First-principles data

## (110) FeAg2F6 surface (C2/m, no. 12), top layer Ag, then 2 F
r²SCAN results
out-of-plane displacement of outer silver atoms (positive away from the slab centre): -0.15 Å

## (100) RhLi3H6 surface (Pnma, no. 62), top layer Li, then LiH2
r²SCAN results
out-of-plane displacement of outer lithium atoms (positive away from the slab centre): -0.49 Å

## (10-12) Cu2CaSrAs2 surface (P-3m1, no. 164), top layer As, then Cu
r²SCAN results
out-of-plane displacement of outer arsenic atoms (positive away from the slab centre): -0.10 Å

## Sr3Au4Sb2 (C2/m), (001) surface, ending in Au over Sr and Sb
r2SCAN+rVV10 results
out-of-plane displacement of outer gold atoms (positive away from the slab centre): -0.27 Å

## (10-2) CaP4 surface (P2_1/c, no. 14), top layer P, then P and Ca
r²SCAN results
out-of-plane displacement of outer phosphorus atoms (positive away from the slab centre): -0.03 Å

## (10-10) hexagonal close-packed Al surface, top layer Al, then Al
r²SCAN results
out-of-plane displacement of outer aluminum atoms (positive away from the slab centre): -0.07 Å

## Ba3Zn2P4 (C2/m), (100) surface, ending in P over Zn
r2SCAN+rVV10 results
out-of-plane displacement of outer phosphorus atoms (positive away from the slab centre): 0.13 Å

## (210) rock-salt KH surface, top layer KH, then KH
r²SCAN results
out-of-plane displacement of outer potassium atoms (positive away from the slab centre): -0.04 Å
out-of-plane displacement of outer hydrogen atoms (positive away from the slab centre): -0.07 Å

## (100) HfO2 surface (P4_2/nmc, no. 137), top layer HfO2, then HfO2
r²SCAN results
out-of-plane displacement of outer hafnium atoms (positive away from the slab centre): -0.17 Å
out-of-plane displacement of outer oxygen atoms (positive away from the slab centre): 0.16 Å

## (041) BaSiN2 surface (Cmce, no. 64), top layer Ba, then N and SiN
r²SCAN results
out-of-plane displacement of outer barium atoms (positive away from the slab centre): -0.17 Å

## (001) BePd2 surface (I4/mmm, no. 139), top layer Pd, then Be
r²SCAN results
out-of-plane displacement of outer palladium atoms (positive away from the slab centre): -0.03 Å

## (01-12) BaNi3V2O10H2 surface (R-3m, no. 166), top layer H, then half a plane of Ni and O
r2SCAN+U results
out-of-plane displacement of outer hydrogen atoms (positive away from the slab centre): 0.25 Å

## (001) MoK2O4 surface (C2/m, no. 12), top layer O, then O and K
r²SCAN results
out-of-plane displacement of outer oxygen atoms (positive away from the slab centre): -0.07 Å

## (210) InLaF6 surface (Fm-3m, no. 225), top layer F, then F and LaInF2
r²SCAN results
out-of-plane displacement of outer fluorine atoms (positive away from the slab centre): 1.00 Å

## (001) Ta2ZrN surface (P4/nmm, no. 129), top layer ZrN, then Ta
r²SCAN results
out-of-plane displacement of outer nitrogen atoms (positive away from the slab centre): 0.06 Å
out-of-plane displacement of outer zirconium atoms (positive away from the slab centre): -0.15 Å

## (013) Au2SrP4 surface (Fddd, no. 70), top layer half a plane of SrAu2, then P
r²SCAN results
out-of-plane displacement of outer strontium atoms (positive away from the slab centre): -0.51 Å
out-of-plane displacement of outer gold atoms (positive away from the slab centre): -0.48 Å